DFT results

Crystal & Symmetry & Case & Method & Remark & Eb (positive if bound) [eV] \\
\hline
Cu & Fm-3m & Rh-F pair (Rh on Cu's site and F on Cu's site), supercell size 108 sites, actual separation 4.33 Å, lattice-site separation 4.37 Å, 1 shared neighboring host atom & RPBE on rescaled r²SCAN geometries & the same calculation in r2SCAN missed its lab check on indium's pairs in Cu and Ag & 0.007 \\